DFT results

Crystal & Space group & Case & Method & Remark & Result \\
\hline
palladium nickel germanide PdNiGe & #129 & Mo replacing Pd, 12.5% Mo & DFT (r2SCAN) & - & electronic density of states near the Fermi level (within about 0.4 eV) 0.377 states/eV per atom \\
intermetallic V5Pt4Pd & #123 & Au replacing Pt (site 2 of 2), 25% Au & BEEF-vdW & - & electronic density of states near the Fermi level (within about 0.4 eV) 1.046 states/eV per atom \\
Y2AuIn8 & Cmmm & neutral Y-on-In antisite (site 3 of 3), 33-atom cell & DFT-LDA & - & electronic density of states near the Fermi level (within about 0.4 eV) 0.429 states/eV per atom \\
Ti4C2SSe & #187 & - & HSE03 & - & electronic density of states near the Fermi level (within about 0.4 eV) 0.254 states/eV per atom \\
iron sulfide Fe3S8 & #148 & neutral vacancy on the S sublattice (4-fold site), 33-atom cell & DFT (r2SCAN) & - & electronic density of states near the Fermi level (within about 0.4 eV) 0.287 states/eV per atom; spin polarization P close to the Fermi level -40.34 %; total spin magnetic moment of the cell 8.001 μ_B; largest on-site spin moment 1.200 μ_B \\
Hf5ZrRu6 & Cmmm & neutral Zr-on-Hf antisite (site 3 of 3), 36-atom cell & optB88-vdW & - & electronic density of states near the Fermi level (within about 0.4 eV) 0.315 states/eV per atom \\
Mo3SnS6Se2 & P3m1 & neutral Mo vacancy (site 3 of 3), 36-atom cell & DFT-LDA & - & electronic density of states near the Fermi level (within about 0.4 eV) 0.278 states/eV per atom \\
barium calcium platinum boride Ba2CaPt7B2 & #12 & neutral vacancy on the B sublattice, 36-atom cell & DFT (PBEsol) & - & electronic density of states near the Fermi level (within about 0.4 eV) 0.320 states/eV per atom \\
mitrofanovite Pt3Te4 & - & Y replacing Pt (next to 6 Te), 1 in 21 & r²SCAN+SOC & - & electronic density of states near the Fermi level (within about 0.4 eV) 0.369 states/eV per atom \\
nickel indium telluride Ni5InTe & #123 & I replacing Te, 1 in 4 & rev-vdW-DF2 & - & electronic density of states near the Fermi level (within about 0.4 eV) 0.693 states/eV per atom \\
intermetallic Sc2HfGa5 & #107 & neutral vacancy on the Sc sublattice, 64-atom cell & hybrid DFT (HSE06) & - & electronic density of states near the Fermi level (within about 0.4 eV) 0.350 states/eV per atom \\
Ti6PdIn & Pm-3 & neutral Ti-on-Pd antisite, 32-atom cell & DFT (PBEsol) & - & electronic density of states near the Fermi level (within about 0.4 eV) 1.398 states/eV per atom \\
intermetallic RhSn2 & #225 & - & hybrid DFT (HSE06) & - & electronic density of states near the Fermi level (within about 0.4 eV) 0.313 states/eV per atom \\
Ag7Cu & P-1 & - & DFT (PBEsol) & doubtful: the k-mesh, or the interpolation on it, may be too coarse & electronic density of states near the Fermi level (within about 0.4 eV) 0.247 states/eV per atom \\
infinite-layer SrCuO2 & - & Ba replacing Sr, 1 in 8 & TM & - & electronic density of states near the Fermi level (within about 0.4 eV) 0.193 states/eV per atom \\
intermetallic Mn3FeNi12 & #65 & - & DFT (PBEsol) & - & electronic density of states near the Fermi level (within about 0.4 eV) 0.987 states/eV per atom; spin polarization P close to the Fermi level 4.69 %; largest on-site spin moment 3.130 μ_B \\
intermetallic Mg5Sc4 & #139 & - & hybrid DFT (HSE06) & doubtful: the average over energy may be far from the value at the Fermi level itself, and can even change the other way & electronic density of states near the Fermi level (within about 0.4 eV) 0.718 states/eV per atom \\
calcium yttrium zirconium phosphide CaY2ZrP4 & #10 & Ti replacing Zr, 1 in 4 & DFT (PBEsol) & - & electronic density of states near the Fermi level (within about 0.4 eV) 0.189 states/eV per atom \\
scandium nickel phosphide ScNi8P2 & #12 & - & DFT (PBEsol) & - & electronic density of states near the Fermi level (within about 0.4 eV) 0.833 states/eV per atom; shear modulus (VRH average) 76.07 GPa; modulus of elasticity (Hill average) 202.9 GPa; Hill-averaged Poisson ratio 0.334; longitudinal wave velocity of the polycrystalline aggregate 6.342 km s⁻¹; transverse wave speed cT in a polycrystalline solid 3.168 km s⁻¹ \\
intermetallic RuRhCo2Ni & #8 & - & DFT (PBEsol) & - & electronic density of states near the Fermi level (within about 0.4 eV) 1.451 states/eV per atom; spin polarization P close to the Fermi level -12.70 %; largest on-site spin moment 1.165 μ_B; ΔH_mix relative to RuRhCo3 (Cm) and RuRhNi3 (Cm) 9.103 meV atom⁻¹ \\
silver palladium gold oxide AgPd2AuO4 & #10 & N replacing O (3-fold site), 1 in 12 & DFT (PBEsol) & doubtful: it relaxed to a cell whose proportions differ from the given one's by over 8% & electronic density of states near the Fermi level (within about 0.4 eV) 0.330 states/eV per atom \\
Ti4ZnGa11 & P4mm & Hf substituting for Ti (site 2 of 4), 12.5% Hf & DFT (PBEsol) & - & electronic density of states near the Fermi level (within about 0.4 eV) 0.299 states/eV per atom \\
AlGe13C2 & #1 & far pair & SOGGA & - & electronic density of states near the Fermi level (within about 0.4 eV) 0.161 states/eV per atom \\
nickel indium tin antimonide Ni6In2SnSb & #187 & neutral vacancy on the Ni sublattice (next to 3 In, 5 Ni and 3 Sn), 30-atom cell & AM05 & - & electronic density of states near the Fermi level (within about 0.4 eV) 0.644 states/eV per atom \\
yttrium iridium gold silicide Y2Ir3AuSi4 & #21 & Ge replacing Si (site 2 of 3), 1 in 12 & SOGGA & - & electronic density of states near the Fermi level (within about 0.4 eV) 0.524 states/eV per atom \\
molybdenum phosphide (MoP) & #156 & Nb replacing Mo, 1 in 18 & DFT (r2SCAN) & - & electronic density of states near the Fermi level (within about 0.4 eV) 0.406 states/eV per atom \\
HfZr3SeTe7 & #6 & As replacing Te (site 5 of 7), 1 in 14 & HSE06+D3(BJ) & - & electronic density of states near the Fermi level (within about 0.4 eV) 0.168 states/eV per atom \\
intermetallic Ir3Ni4 & #139 & - & HISS & - & electronic density of states near the Fermi level (within about 0.4 eV) 0.696 states/eV per atom \\
Ru2Ni5Ge2Si2 & #156 & Pt replacing Ni (next to 1 Ge, 3 Ni, 6 Ru and 4 Si), 1 in 15 & optB88-vdW & - & electronic density of states near the Fermi level (within about 0.4 eV) 0.593 states/eV per atom \\
ZnCu & Fd-3m & - & DFT (PBEsol) & - & electronic density of states near the Fermi level (within about 0.4 eV) 0.272 states/eV per atom \\
intermetallic Ni12Sn3Bi & #123 & Zn replacing Ni (site 3 of 5), 4.17% Zn & DFT (PBEsol) & - & electronic density of states near the Fermi level (within about 0.4 eV) 0.638 states/eV per atom \\
lanthanum cobalt boride La2Co5B4 & #69 & Fe replacing Co (site 2 of 3), 1 in 15 & DFT (r2SCAN) & - & electronic density of states near the Fermi level (within about 0.4 eV) 0.382 states/eV per atom \\